Computed values

At the PBEsol ΔSCF on r²SCAN+rVV10 geometries level, an F atom (bonded to W, and to Hf of the surface; F-W 1.96 Å, F-surface Hf 2.36 Å) of intact adsorbed WF6 on clean (001)-oriented monoclinic HfO2 surface (coverage 0.95 × 10¹⁴ cm⁻²) (remark: not checked against measurements; the surface is metastable, as it has a lower form; at best metastable, as a reacted form is lower; a bond of the surface opens) shows a F 1s XPS chemical shift referenced to the F atom bonded to W in the free WF6 molecule of -1.70 eV.
At the DFT (r2SCAN) level, an O atom (bonded to 2 In and 1 Ga; 3.86 Å from the defect) at an O vacancy holding two H (charge 0; as two H on metals; the missing O was bonded to 1 In and 2 Ga; nearest metals Ga at 2.0 Å, Ga at 2.1 Å, In at 2.4 Å, In at 2.9 Å and Ga at 3.6 Å) in amorphous In-Ga-O with In:Ga = 2:1 (remark: not checked against measurements; a learned potential made the glass; with the core hole its sign may differ) shows an initial-state O 1s core-level binding energy shift relative to the O average in the defect-free film of -0.23 eV and a ΔEB(O 1s, initial state) with respect to the same site in the defect-free cell of -0.02 eV.
At the rev-vdW-DF2 level, atomic H coadsorbed with a pre-existing Cl adlayer (9.1 atoms nm⁻²) on Si-terminated NbSi2(10-12) (in-plane cell area 1.53 nm²) (remark: this method missed its lab check on clean surfaces; the surface itself rearranges; the layer rearranges into a lower form than its reference; the layer has a lower arrangement that the search missed; the search may have missed a lower arrangement of the layer; may include a further rebuilding of the surface) shows a ΔEf (vs. H2(g)) of -0.21 eV and a change in adsorption energy relative to the clean surface (positive = weaker binding) of 0.24 eV.
According to rev-vdW-DF2, the elementary step CH3CH(CH3)OH* → CH3CH(CH2)OH* + H* on Mo(110) precovered with 2.3 cyclopentadienyl groups per nm² (in-plane cell area 1.75 nm²) (remark: this method missed its lab check on clean surfaces' barriers) has an Ea from the adsorbed reactant of 0.74 eV.
At the r²SCAN+rVV10 level, one He atom in amorphous Sc2O3 (at one cell's bottleneck, in a ring of 3 Sc and 3 O atoms, centred 1.82 Å from the nearest atom of the undisturbed glass, closest contact He to Sc 1.92 Å, at the transition state) (remark: a learned potential made the glass) shows a highest harmonic eigenfrequency of the guest with the glass immobilised of 900 1/cm and a 2nd highest harmonic frequency from the guest-only partial Hessian of 690 1/cm.
According to r²SCAN on r²SCAN+rVV10 geometries, the reaction B-O + CH3OH → B-OCH3 + H-O of one molecule with one B-O bond in borophosphosilicate glass with a 3:2:14 molar ratio of boron to phosphorus to silicon (model composition Si28B6P4O75) (for one 1.36 Å bond taken as typical, with O (linking 1 B and 1 Si at 124°) displaced from the attacked B (3-fold coordinated by O)) (remark: not checked against measurements; the glass is a bond-switching model) has a pre-reactive complex energy relative to the separated reactants (free molecule and empty glass) of -0.32 eV.
According to DD-PBE0, H_O in a-InSiO (In:Si = 5:1) (average over sites, Fermi energy at the conduction band bottom, with respect to ½O2 and ½H2) (remark: a learned potential made the glass; not checked against measurements) has a defect formation energy, q = +1 of 3.34 eV.
At the HSE06-D3(BJ)//r²SCAN+rVV10 level, the reaction Sb(CH3)3(g) → Sb(CH3)2* + CH3* (dissociative adsorption; Sb(CH3)2 goes to the Sb atom and CH3 to the Ga atom) at two bonded surface atoms (bare Ga and bare Sb) on clean GaSb(110) (1.58 nm² cell) (remark: r2SCAN+rVV10 missed its lab check on barriers; a higher saddle may lie on the way) shows an activation energy from the adsorbed state of 2.04 eV, a ΔETS with reactants at infinite separation as reference of 0.66 eV and a reverse activation energy of 2.38 eV.
At the r²SCAN+rVV10 level, the reaction Si-C + HCl → Si-Cl + H-C of one molecule with one Si-C bond in hydrogenated amorphous silicon carbide (a-SiC:H, 42 at.% H, Si40C44H60 cell) (one reaction site selected for a low transition state, bond length 1.9 Å, 4 C on the attacked Si, 4 Si on the leaving C, angles to that bond at C of 84°, 104° and 136°) (remark: barely checked against measurements; the glass is a bond-switching model; probably about 0.2 eV too low, to judge by coupled cluster on molecules; the highest of 2 saddles) shows an E(TS) − E(free molecule) − E(empty glass) of 0.45 eV and an Ea (from the molecule's lowest state next to the bond) of 0.66 eV.
At the HSE06 (partly with r²SCAN force constants) + T-matrix and Boltzmann transport level, substitutional germanium on the zinc site in zinc selenide (ZnSe) (uncharged defects at 1E20/cm3, 300 K, relaxation-time approx.) (remark: the same calculation in r2SCAN missed its lab check; from a small supercell, whose images affect the defect strongly) shows an upper cutoff frequency for 50% of the cumulative phonon thermal conductivity of 1.9 THz and a phonon MFP Λ at κ_cum/κL = 50% of 60 nm.
According to one-shot HSE06 on r²SCAN+rVV10 orbitals and geometries, an isolated slab with 8 metal-atom layers built from bulk ferroelectric Pca21 Hf0.5Zr0.5O2 in the (011) orientation (polar axis: c, ordering: alternate Hf and Zr planes, cell area: 37 Å², adsorbed per face: 3 H2O/cell, positive-to-negative face transfer: 1 H⁺/cell) (remark: this method missed its lab check; some molecules are loosely bound and turn easily; sensitive to the arrangement of H; the k-mesh can miss a band edge) has an ionization energy (IE) from the bulk VBM at the face with negative polarization charge of 7.45 eV.
According to DFT (r2SCAN), a complex of substitutional boron on the silicon site and substitutional yttrium on the hafnium site in hafnon (hafnium silicate) (charge 0, Cs symmetry, atom: the defect's B, with 4 O as neighbours) has an ωE (stiffest axis, all other atoms clamped) of 1023 1/cm, a middle principal Einstein frequency of the atom with the rest of the lattice held fixed of 983 1/cm and a ν̃_E (softest axis, all other atoms fixed) of 531 1/cm.
At the RPA@PBEsol//r²SCAN+rVV10 level, the reaction HF(g) → HF(surface, split or whole) on initially bare rutile GeO2(110), after adsorbing 1.9 HF per nm² (1.07 nm² cell) (remark: not checked against measurements; sensitive to the slab's thickness) shows a mean energy of reaction for building up this coverage from zero of -1.72 eV.
According to TASK on r²SCAN geometries, Cl-doped wurtzite CdS (P6₃mc) with Cl on 2.78% of the S sites (5.5×10²⁰ cm⁻³) (non-SOC calculation, ordered array of charge-neutral dopants, undoped r2SCAN+rVV10 cell parameters) (remark: not checked against measurements) has a carrier group velocity at the Fermi surface divided by that of the pristine host band, corrected for the array's zone folding of 0.99, an unfolded spectral weight at the Fermi level of 97 %, a Cl character of the band at the Fermi surface of 1.3 % and a wavefunction weight of the undoped band on the replaced atom at kF of 1.3 %.
According to optB88-vdW//rev-vdW-DF2, the bond scission of adsorbed SiH2F2 that gives SiHF2* and H* on rhodium (211) (remark: the same calculation in rev-vdW-DF2 missed its lab check; it probably has a faster way to split; no saddle, as the path falls straight to the products; a reactant or product has no intact minimum; further bonds break past the saddle) has an energy of the highest point on the proposed path relative to the gas-phase reactant of -1.80 eV.
According to RPBE//r²SCAN+rVV10, the removal of one surface atom as GaBr(g) on Br adsorbed on clean GaAs(110), coverage 4.4 nm⁻² (surface area of 1.35 nm² per cell) (remark: not checked against measurements; a rebuilt layer, which a real surface needn't reach; an upper bound) has a lowest-energy removal cost among the sites examined, any ligands taken off the surface of 1.81 eV.
At the TASK level, V_In–H complex near the a-HfO2/a-In2O3 interface (z = 0.8 Å into amorphous In2O3, with z = 0 at interface 1) (remark: one site in one model; one charge is only metastable; the glass itself may hold the carrier; includes a wider rearrangement of the stack; involves a charge at which the stack's own anions bond to each other; the same calculation in HSE06 missed its lab check) shows an ε(+3/+2) − E_VBM, a-In2O3 of -0.13 eV.
At the DFT (PBEsol) level, the band of the symmetric C-H stretch of CH3 bonded to Al (5 modes per cell) at the reacting site after the step O-SiMe3* + Al2Me6 → O-Al2Me5* + SiMe4 (earlier: SiMe3(NMe2) binds at O-H and loses NMe2 as HNMe2) on hydroxyl-covered (0001) face of alpha-Al2O3 with 15.3 bridged OH groups/nm² (in-plane cell area of 1.4 nm²) (remark: the product may have lower forms) shows an average length of the bonds undergoing the stretching vibration of 1.107 Å.
According to RPBE on r²SCAN geometries, an Ge atom inserted into amorphous Ti35Al15N50 (largest interstitial voids as initial sites, relaxed, arithmetic mean over sites) (remark: not checked against measurements; a learned potential made the glass) has an E_sol vs. bulk Ge of 1.49 eV.
At the harmonic transition-state theory on r²SCAN+rVV10//rev-vdW-DF2 level, the splitting of surface-bound SiCl3F into surface-bound SiCl3 and one fluorine adatom on the nickel/silicon-terminated (010) face of NiSi (b the shortest axis, c the longest) (remark: the same calculation in rev-vdW-DF2 missed its lab check on barriers; only an estimate, as no saddle converged) shows a log10 kf(200 °C) in s⁻¹ of 8.2, a log10 kf(300 °C) in s⁻¹ of 8.8, a log10 kf(400 °C) in s⁻¹ of 9.3, a log10 of the reverse reaction rate per site in s⁻¹ at unit coverages and 300 °C of -1.7 and a log10 of the reaction probability per gas-surface collision at 300 °C of -3.8.
At the RPBE at r²SCAN's lattice level, a complex of substitutional oxygen on the nitrogen site and substitutional silicon on the aluminum site in aluminum nitride (AlN) (charge state 0, Cs symmetry) shows an average distance between the defect O atom and 3 neighboring Al atoms of 1.803 Å and an average distance between the defect Si atom and 3 neighboring N atoms of 1.854 Å.
According to DFT (r2SCAN), Si substituting for Ti at the Σ3 (112)[1-10] symmetric tilt grain boundary in rock-salt TiN (substituting on the most open Ti site, one solute atom per 0.88 nm²) (remark: not checked against measurements) has an energy of the segregated solute minus that of the solute on a substitutional site in bulk TiN of 0.61 eV.
According to binary-encounter-Bethe (BEB) theory on G0W0 levels//ωB97X-D3(BJ), gaseous Cu(dmap)2 (name: bis(1-dimethylamino-2-propoxo)copper) (remark: not checked against measurements) has a maximum total EI cross section of 40.6 Å² and an electron energy at the ionization cross section maximum of 83 eV.
According to harmonic transition-state theory on RPBE//rev-vdW-DF2, SiHCl3* → SiCl3* + H* on Si-terminated Mo3Si(110) with 8.9 Si/nm² preadsorbed (in-plane cell area 1.35 nm²) (remark: may be too fast, as any rise to the separated fragments isn't counted; the reactant is unbound in this method, so this means little) has a log10 kf(200 °C) in s⁻¹ of 2.9, a log10 kf(300 °C) in s⁻¹ of 4.5 and a log10 kf(400 °C) in s⁻¹ of 5.6.
At the DFT (r2SCAN) level, Al-site-doped AlAs (F-43m) with 3.4×10²⁰ Mg atoms per cm³ (1.56% of that sublattice) (neutral dopants in a periodic supercell, undoped r2SCAN lattice parameters, without SOC) (remark: the same calculation in HSE06 missed its lab check) shows a computed doping-induced band gap change between the host-like band edges of -0.031 eV.
At the rev-vdW-DF2 level, H2 on Ir(211) in the presence of preadsorbed EtCp (2.2 ligands/nm²) (in-plane cell area 1.82 nm²) shows an adsorbate net charge from Bader charge analysis of 0.00 e, a work function shift upon adsorption of -0.01 eV and an upper end of the adsorbate's harmonic vibrational spectrum of 4272 1/cm.
According to DFT (PBEsol), the polar Pca2₁ phase of ZrO2 with 3.12 cat.% Y and H on 1.56% of anion sites (unstressed, one Zr31YO63H SQS, uniform polarization inversion, SA-type oxygen displacement across the cation planes, Pbcm structure on the path) (remark: the same calculation in r2SCAN+rVV10 missed its lab check; real films switch at far lower fields) has an intrinsic switching field from the maximum slope of the energy path, forward of 14.2 MV/cm and an ideal coercive field from the steepest point of the switching energy profile, backward of 14.2 MV/cm.
According to r²SCAN+rVV10, the band of the Ge-H stretch of GeH bonded to Ge and two Si (one mode per cell) at the reacting site after the step O-H* + Hf(NMe2)4 → O-Hf(NMe2)3* + HNMe2 on Si0.5Ge0.5(100) with OH on the Si atom and H on the Ge atom of every dimer, alternating sides along the row (in-plane cell area of 1.2 nm²) (remark: one random arrangement of the alloy; the product may have lower forms) has a harmonic vibrational wavenumber ν̃ of 2016 1/cm, an anharmonicity-corrected wavenumber (Morse model) of 1933 1/cm and a harmonic frequency with H replaced by D of 1435 1/cm.
At the PBEsol on HSE06 geometries level, a complex of substitutional nitrogen on the oxygen site and substitutional sulfur on the oxygen site in zinc oxide (ZnO) (charge 0, spin 1/2, about Cs symmetry, nucleus: Zn with 3 O at 1.96 Å and 1 S at 2.29 Å, 5.22 Å from the atom with the most spin) shows a quadrupole coupling constant of ⁶⁷Zn of 14.4 MHz and a net unpaired spin inside the atomic Voronoi polyhedron of 0.019 electrons.
According to ωB97M-V/SMD//B3LYP-D4, the aqueous Si(OH)3-OSi(NH2)3 + H3PO4 reaction (Si–O cleavage, silicon oxynitride cluster model) (microsolvated by 3 extra waters, 1 mol/L etchant, associative route) (remark: this method missed its lab check) has a largest free energy barrier at 25 °C measured from the reactants or any preceding minimum of 66.1 kJ/mol, a log10 of the Eyring rate constant per bond (s⁻¹) at 25 °C and 1 M etchant of 1.2 and an Eyring log(k2/M⁻¹ s⁻¹) per bond at 25 °C and infinite dilution of 5.3.
According to hybrid DFT (HSE06), Pca2₁ ZrO2 with Ca on 6.25% and Ta on 12.5% of the cation sites (relaxed lattice parameters and positions (zero stress), one Zr26Ta4Ca2O64 SQS, no configurational averaging) (remark: not checked against measurements) has an ε∞ (mean) of 4.67.
According to hybrid DFT (HSE06), substitutional strontium on the bismuth site in rhombohedral bismuth selenide (remark: this method missed its lab check) has a highest stable charge state of 0.00 e and a minimum stable charge q_min of -1 e.